Computed values

r2SCAN+rVV10 gives the band of the rock of CH3 bonded to Si (the highest in wavenumber of 3 such; 3 modes per cell) at the reacting site before the step O-SiMe3* + Si2Cl6 → O-Si(SiCl3)Cl2* + SiMe3Cl (earlier: SiMe3(NMe2) binds at O-H and loses NMe2 as HNMe2; SiCl3 = trichlorosilyl) on (101) surface of α-cristobalite SiO2 with 4.9 Q³ silanols/nm² (1.6 nm² cell) (remark: such values missed their lab check in r2SCAN+rVV10) a lowest harmonic frequency in the band of 852 cm^-1, a harmonic wave number of the uppermost mode in the band of 875 cm^-1, a harmonic wavenumber ν̃ probed by a surface-normal electric field of 875 cm^-1 and a ν̃_harm for in-plane polarised light of 855 cm^-1.